Compound, Symmetry, expt., Functional, Calculated band gap E_g [eV]
SrNa2S2, P-3m1, -, r²SCAN50, 6.45
stibnite-type bismuth sulphide, -, band gap 1.3 eV (298 K), r²SCAN+D3(BJ), 1.64